DFT results

With WC, we obtain for a 2D sheet of Sc3Sb5Te12 (remark: doubtful: it includes the strain energy of another functional's geometry) an E_mix (reference: Sc2Te3 and Sb2Te3 sheets of the same type) of -3.633 meV/atom.
Calculations on orthorhombic Sr2Ge with MACE-MPA-0+D3(BJ) (machine-learned potential) yield a ΔH_f of -0.58 eV atom⁻¹.
With PBEsol, we obtain for a 2D sheet of Bi2Sb2Te5Se an average nearest-neighbor distance ⟨d_NN⟩ of 2.970 Å, a distance between the outermost atomic planes of 7.508 Å, a lattice constant a of 4.247 Å, a b of 7.366 Å, a mean bond length at the Te site for 3-fold coordination of 3.068 Å and a mean bond length at the Se site for 3-fold coordination of 2.808 Å.
With WC, we obtain for a (11-20)-oriented surface of SiSn (P63/mmc) (7.6-Å-thick slab) (remark: doubtful: it includes the strain energy of another functional's geometry) a surface energy γ of 0.73 J/m2.
With PBEsol, we obtain for a (010)-oriented surface of Mg4Se3Te (Cm) (8.6-Å-thick slab) an average nearest-neighbor distance ⟨d_NN⟩ of 2.548 Å, a film thickness (nucleus to nucleus) of 7.328 Å and a closest atom–atom distance of 2.498 Å.
With WC, we obtain for chalcopyrite CdSiAs2 a ΔH_f of -0.09 eV atom⁻¹. When it is measured, the formation enthalpy is -74.5 kJ/mol.
Calculations on InTe (R3m) with r2SCAN+D3(BJ) (remark: doubtful) yield a CBM effective mass of 0.27 m₀. In the lab, InTe (tetragonal, I4/mcm) shows an electron mass of 0.09 m_e.
Calculations on ZrGeSi4N8 (Pm) with PBE yield an average ε_∞ of 5.127 and a zero-frequency electronic refractive index (directional average) of 2.264.